First-principles data

At the HSE level, the (100) surface of Ir₇Rh₃ in C2/m (film thickness 13.5 Å) shows a work function φ of 4.92 eV.